{"formula": "InNb₆S₈", "sg": "P3, trigonal", "case": "neutral sulfur-site vacancy (site 2 of 4), 30-atom supercell", "xc": "DFT-r2SCAN", "mean radial shift ⟨Δr⟩ of the defect's first neighbours (negative if inward) [Å]": 0.011, "largest atomic shift in the host crystal [Å]": 0.088}
{"formula": "PtSe₂TaTe₂", "sg": "P3̄m1, trigonal", "case": "neutral selenium-on-platinum antisite defect, 24-atom supercell", "xc": "r²SCAN+rVV10", "mean radial shift ⟨Δr⟩ of the defect's first neighbours (negative if inward) [Å]": 0.140, "largest atomic shift in the host crystal [Å]": 0.142}
{"formula": "Al₇As₇InP", "sg": "Cm, monoclinic", "case": "neutral aluminum-site vacancy (site 1 of 5), 32-atom supercell", "xc": "DFT-r2SCAN", "mean radial shift ⟨Δr⟩ of the defect's first neighbours (negative if inward) [Å]": 0.018, "largest atomic shift in the host crystal [Å]": 0.227}
{"formula": "Al₄GaP₄Sb", "sg": "Cm, monoclinic", "case": "neutral phosphorus-site vacancy (site 1 of 4), 30-atom supercell", "xc": "DFT-r2SCAN", "mean radial shift ⟨Δr⟩ of the defect's first neighbours (negative if inward) [Å]": -0.256, "largest atomic shift in the host crystal [Å]": 0.585}
{"formula": "BaPt4In", "sg": "F-43m", "case": "neutral In vacancy, 24-atom cell", "xc": "DFT-r2SCAN", "mean radial shift ⟨Δr⟩ of the defect's first neighbours (negative if inward) [Å]": 0.018, "largest atomic shift in the host crystal [Å]": 0.269}
{"formula": "AgAu₄Cu₂Sn₅", "sg": "P3m1, trigonal", "case": "neutral silver-on-tin antisite defect (site 5 of 5), 36-atom supercell", "xc": "DFT-r2SCAN", "mean radial shift ⟨Δr⟩ of the defect's first neighbours (negative if inward) [Å]": 0.004, "largest atomic shift in the host crystal [Å]": 0.111}
{"formula": "ScCu2Si", "sg": "Cmcm", "case": "neutral Si vacancy, 32-atom cell", "xc": "DFT-r2SCAN", "mean radial shift ⟨Δr⟩ of the defect's first neighbours (negative if inward) [Å]": -0.044, "largest atomic shift in the host crystal [Å]": 0.165}
{"formula": "BiCuPd₁₄", "sg": "Amm2, orthorhombic", "case": "neutral palladium-site vacancy (site 3 of 7), 32-atom supercell", "xc": "DFT-r2SCAN", "mean radial shift ⟨Δr⟩ of the defect's first neighbours (negative if inward) [Å]": -0.036, "largest atomic shift in the host crystal [Å]": 0.117}
{"formula": "UB₂ (uranium diboride)", "sg": "P6/mmm, hexagonal", "case": "neutral boron-site vacancy, 36-atom supercell", "xc": "DFT-r2SCAN", "mean radial shift ⟨Δr⟩ of the defect's first neighbours (negative if inward) [Å]": 0.164, "largest atomic shift in the host crystal [Å]": 0.164}
{"formula": "AgKMgS₂", "sg": "P2/c, monoclinic", "case": "neutral sulfur-on-silver antisite defect, 40-atom supercell", "xc": "DFT-r2SCAN", "mean radial shift ⟨Δr⟩ of the defect's first neighbours (negative if inward) [Å]": 0.062, "largest atomic shift in the host crystal [Å]": 0.502}
{"formula": "BeTe₂Zn", "sg": "P4̄m2, tetragonal", "case": "neutral beryllium-site vacancy, 32-atom supercell", "xc": "DFT-r2SCAN", "mean radial shift ⟨Δr⟩ of the defect's first neighbours (negative if inward) [Å]": -0.002, "largest atomic shift in the host crystal [Å]": 0.070}
{"formula": "Al₃As₂Ga₅N₆", "sg": "P3m1, trigonal", "case": "neutral nitrogen-site vacancy (site 3 of 6), 48-atom supercell", "xc": "DFT-r2SCAN", "mean radial shift ⟨Δr⟩ of the defect's first neighbours (negative if inward) [Å]": -0.242, "largest atomic shift in the host crystal [Å]": 1.156}
{"formula": "MoTa₃", "sg": "Pmma, orthorhombic", "case": "neutral tantalum-site vacancy (site 2 of 3), 32-atom supercell", "xc": "DFT-r2SCAN", "remark": "doubtful: a label or description may not fit the structure that was computed", "mean radial shift ⟨Δr⟩ of the defect's first neighbours (negative if inward) [Å]": -0.049}
{"formula": "Al₄BaO₇", "sg": "C2/c, monoclinic", "case": "neutral oxygen-site vacancy (site 3 of 4), 48-atom supercell", "xc": "DFT-HSE06", "mean radial shift ⟨Δr⟩ of the defect's first neighbours (negative if inward) [Å]": -0.210, "largest atomic shift in the host crystal [Å]": 0.244}
{"formula": "Hf₃Se₅Sn₂Te₅", "sg": "P1, triclinic", "case": "neutral tellurium-site vacancy (site 3 of 5), 30-atom supercell", "xc": "r²SCAN+D3(BJ)", "mean radial shift ⟨Δr⟩ of the defect's first neighbours (negative if inward) [Å]": 0.387, "largest atomic shift in the host crystal [Å]": 0.418}
{"formula": "Sc5InN6", "sg": "Pmmm", "case": "neutral Sc vacancy (site 2 of 3), 48-atom cell", "xc": "DFT-r2SCAN", "mean radial shift ⟨Δr⟩ of the defect's first neighbours (negative if inward) [Å]": 0.137, "largest atomic shift in the host crystal [Å]": 0.146}
{"formula": "Cu₃Pd₄Sn₂", "sg": "C2/m, monoclinic", "case": "neutral tin-site vacancy, 36-atom supercell", "xc": "DFT-r2SCAN", "mean radial shift ⟨Δr⟩ of the defect's first neighbours (negative if inward) [Å]": -0.082, "largest atomic shift in the host crystal [Å]": 0.256}
{"formula": "Cd₃Se₈Zn₅", "sg": "Pmm2, orthorhombic", "case": "neutral cadmium-site vacancy (site 3 of 3), 32-atom supercell", "xc": "DFT-r2SCAN", "mean radial shift ⟨Δr⟩ of the defect's first neighbours (negative if inward) [Å]": -0.170, "largest atomic shift in the host crystal [Å]": 0.172}
{"formula": "AuBa₂Pd₃Sn₄", "sg": "P4̄m2, tetragonal", "case": "neutral tin-site vacancy (site 2 of 3), 30-atom supercell", "xc": "DFT-r2SCAN", "mean radial shift ⟨Δr⟩ of the defect's first neighbours (negative if inward) [Å]": 0.110, "largest atomic shift in the host crystal [Å]": 0.172}
{"formula": "AsB₃P₂", "sg": "P3m1, trigonal", "case": "neutral phosphorus-site vacancy (site 1 of 2), 24-atom supercell", "xc": "DFT-PBEsol", "remark": "doubtful: the cell, or its vacuum, may be too small for this result", "mean radial shift ⟨Δr⟩ of the defect's first neighbours (negative if inward) [Å]": 0.609, "largest atomic shift in the host crystal [Å]": 0.762}
{"formula": "As₂GeSc₆Te₃", "sg": "P1̄, triclinic", "case": "neutral tellurium-site vacancy (site 1 of 2), 36-atom supercell", "xc": "DFT-r2SCAN", "mean radial shift ⟨Δr⟩ of the defect's first neighbours (negative if inward) [Å]": 0.004, "largest atomic shift in the host crystal [Å]": 0.047}
{"formula": "Bi₂FeZr₆", "sg": "P31m, trigonal", "case": "neutral zirconium-on-bismuth antisite defect, 27-atom supercell", "xc": "DFT-r2SCAN", "mean radial shift ⟨Δr⟩ of the defect's first neighbours (negative if inward) [Å]": 0.017, "largest atomic shift in the host crystal [Å]": 0.165}
{"formula": "TaRu5Al4", "sg": "P4/mmm", "case": "neutral Al-on-Ta antisite, 40-atom cell", "xc": "DFT-r2SCAN", "mean radial shift ⟨Δr⟩ of the defect's first neighbours (negative if inward) [Å]": -0.011, "largest atomic shift in the host crystal [Å]": 0.064}
{"formula": "As₆Mo₃Nb", "sg": "Cm, monoclinic", "case": "neutral molybdenum-site vacancy (next to 6 As, 3 Mo and 2 Nb), 30-atom supercell", "xc": "DFT-r2SCAN", "mean radial shift ⟨Δr⟩ of the defect's first neighbours (negative if inward) [Å]": -0.003, "largest atomic shift in the host crystal [Å]": 0.141}
{"formula": "Au3InSnBi", "sg": "R3", "case": "neutral In-on-Bi antisite, 24-atom cell", "xc": "DFT-r2SCAN", "mean radial shift ⟨Δr⟩ of the defect's first neighbours (negative if inward) [Å]": -0.071, "largest atomic shift in the host crystal [Å]": 0.111}
{"formula": "CrGa4", "sg": "Im-3m", "case": "neutral Cr vacancy, 25-atom cell", "xc": "DFT-r2SCAN", "mean radial shift ⟨Δr⟩ of the defect's first neighbours (negative if inward) [Å]": -0.069, "largest atomic shift in the host crystal [Å]": 0.097}
{"formula": "Au₆Cu₂Ga", "sg": "C2/m, monoclinic", "case": "neutral gold-on-copper antisite defect, 36-atom supercell", "xc": "DFT-r2SCAN", "mean radial shift ⟨Δr⟩ of the defect's first neighbours (negative if inward) [Å]": 0.060, "largest atomic shift in the host crystal [Å]": 0.227}
{"formula": "Ni₆P₂Sr", "sg": "P4/mmm, tetragonal", "case": "neutral nickel-site vacancy (12-fold site), 36-atom supercell", "xc": "DFT-r2SCAN", "mean radial shift ⟨Δr⟩ of the defect's first neighbours (negative if inward) [Å]": -0.055, "largest atomic shift in the host crystal [Å]": 0.137}
{"formula": "Ag₄Al₅Ni", "sg": "Pm, monoclinic", "case": "neutral aluminum-site vacancy (site 4 of 5), 40-atom supercell", "xc": "DFT-PBEsol", "mean radial shift ⟨Δr⟩ of the defect's first neighbours (negative if inward) [Å]": -0.052, "largest atomic shift in the host crystal [Å]": 0.264}
{"formula": "BiIn₉Sn₂", "sg": "P4/mmm, tetragonal", "case": "neutral tin-on-indium antisite defect (site 1 of 4), 24-atom supercell", "xc": "DFT-r2SCAN", "mean radial shift ⟨Δr⟩ of the defect's first neighbours (negative if inward) [Å]": 0.002, "largest atomic shift in the host crystal [Å]": 0.019}
{"formula": "Mg2In9Ga", "sg": "P4/mmm", "case": "neutral In vacancy (site 3 of 4), 24-atom cell", "xc": "DFT-r2SCAN", "mean radial shift ⟨Δr⟩ of the defect's first neighbours (negative if inward) [Å]": -0.068, "largest atomic shift in the host crystal [Å]": 0.167}
{"formula": "NiO₁₀Se₂V₂", "sg": "P1̄, triclinic", "case": "neutral vanadium-site vacancy, 30-atom supercell", "xc": "DFT-r2SCAN", "mean radial shift ⟨Δr⟩ of the defect's first neighbours (negative if inward) [Å]": 0.221, "largest atomic shift in the host crystal [Å]": 0.490}